Q: What does RPBE//rev-vdW-DF2 give for Ru(10-11) with adsorbed CCHCHCHC(C)CHC (remark: the same calculation in rev-vdW-DF2 missed its lab check)?
A: The formation energy relative to CH4(g) and H2(g) is 9.57 eV.

Q: What does optB88-vdW//rev-vdW-DF2 give for BH adsorbed on Mo(110) precovered with 23.2 B per nm² (1.12 nm² cell) (remark: the same calculation in rev-vdW-DF2 missed its lab check on clean surfaces)?
A: The formation energy relative to BH3(g) and H2(g) is -1.87 eV and the change in adsorption energy relative to the clean surface (positive = weaker binding) is -0.35 eV.